Computed values

When tetragonal Zr2TiNi [P4mm, no. 99] is calculated with mBEEF, the N(E) within ~0.2 eV of EF is 1.017 states/eV per atom and the ⟨vF⟩ is 2.467 10⁵ m/s.
We ran WC on orthorhombic KC [Immm, no. 71] and found that its calculated E_gap is 3.65 eV.
When cubic Fr2NaTlF6 [Fm-3m, no. 225] is calculated with PET-MAD-S 1.6 (machine-learned potential), the V/N is 18.7 A^3/atom.
When trigonal Cd2HgSSe2 [P3m1, no. 156] is calculated with HISS+SOC, the calculated E_gap is 1.13 eV.
We ran GAM on monoclinic NaLi2Nb3O6 [Cm, no. 8] (remark: without LO-TO splitting) and found that its highest phonon wavenumber at q = 0 (without LO–TO splitting) is 600 cm^-1.
We ran r²SCAN on cubic NbW2 [Fd-3m, no. 227] and found that its D_calc is 14.63 g/cc, its average nearest-neighbor distance is 2.796 angstrom, its cell length a is 7.478 angstrom and its avg. NN distance at the W site (6 neighbors) is 2.644 angstrom.
We ran PET-MAD-S 1.6+D3(BJ) (machine-learned potential) on trigonal AlAsSiS [P3m1, no. 156] and found that its E_f is -0.59 eV per atom.
When hexagonal NbNi2 [P6/mmm, no. 191] (under 12 GPa) is calculated with MS0, the N(E) within ~0.2 eV of EF is 1.239 states/eV per atom and the ⟨vF⟩ is 3.534 10⁵ m/s.
We ran PET-OMat-S (machine-learned potential) on tetragonal NiAl4Sn [P4/mmm, no. 123] and found that its shear modulus (VRH average) is 24.95 GPa, its Young's modulus E in the Hill approximation is 66.99 GPa, its second-order elastic constant C11 is 145.0 GPa, its second-order elastic constant C12 is 36.60 GPa, its second-order elastic constant C13 is 35.44 GPa and its second-order elastic constant C33 is 133.0 GPa.
When tetragonal EuZn3In [I4mm, no. 107] is calculated with HSE06, the lowest optical phonon frequency at Γ (imaginary shown as negative) is 40.03 cm^-1.
We ran PBEsol on trigonal BaCa2As2 [P-3m1, no. 164] and found that its K0 is 39 GPa.
When Cr3Si-type Ti3Pt (biaxially strained by +2% in the (111) plane) is calculated with HSEsol+SOC, the calculated E_gap is 0.00 eV. When unstrained Ti3Pt (A15, Pm-3n) is measured, the band gap is 0 eV (a metal, no gap).
When MgZn3Se2Te2 [Pm] is calculated with r²SCAN, the E_f is -0.83 eV per atom.
When rhombohedral InGa4P3As2 [R3m, no. 160] ([11-20] axis strained uniaxially by +1.5%) is calculated with HSE06, the mean transverse strain ε_trans is -0.342 %.
When tetragonal Ti2PdPtZn2In2 [P-4m2, no. 115] is calculated with HISS, the N(E) within ~0.2 eV of EF is 0.339 states/eV per atom.
When rhombohedral Pb3MgZnTe5 [R3m, no. 160] is calculated with PET-OMat-S (machine-learned potential) (remark: without LO-TO splitting), the highest phonon wavenumber at q = 0 (without LO–TO splitting) is 204 cm^-1.
When ScInSe2 [R-3m] is calculated with SOGGA, the V/N is 23.8 A^3/atom.
We ran LDA (VWN) on Sc2ZrTiIn2 [P-3m1] and found that its N(E) within ~0.4 eV of EF is 1.163 states/eV per atom, its spin polarization ratio near the Fermi energy is 6.78 % and its max. atomic spin moment ms is 1.121 μ_B.
When V2Ni [Fmmm] is calculated with LDA, the E_f is -0.16 eV per atom.
We ran HSE06 on IrBiTe [Pca21] and found that its calculated minimum vertical band gap is 1.003 eV.
When Cu2CdSiSe4 [Pmn21] (+1% uniaxial strain along [100]) is calculated with GLLB-SC, the calculated E_gap is 1.52 eV.
When Ti4Ru [I4/m] is calculated with PET-MAD-S 1.6 (machine-learned potential), the V/N is 16.3 A^3/atom.
We ran HSE03 on orthorhombic Sc4CS2 [Cmmm, no. 65] (fixed Y4CS2 cell) and found that its calculated E_gap is 0.00 eV.
We ran HSE06 on orthorhombic Ga4PAsSb2 [Pmm2, no. 25] and found that its calculated E_gap is 0.90 eV.